Simulation summary

ordered GeSe0.5S0.5 [P21/m, #11], gallium on the germanium site, 2e site at (0.36, 0.25, 0.88), most favorable growth conditions for the defect by r²SCAN+rVV10 with HSE06 band edges => midgap formation energy 0.79 eV
Ba3In2O6 [I4/mmm, #139], interstitial barium (Ba_i) diffusion, ion charge: 2, path: the easiest by HSE06 on a learned potential's paths => activation energy for migration 0.62 eV
(010)-oriented Ca4Hf4O11 surface [Pm, #6], 2 O termination above 2 Hf, 2 O and Ca2O2, from the bulk band edges by DFT (r2SCAN) => VBM depth below vacuum 2.50 eV
(13-2)-oriented Sc5Ga3 surface [C2/m, #12], Sc termination above ScGa by DFT (r2SCAN) => Sc surface-atom displacement along the outward normal, referenced to the slab center -0.35 Å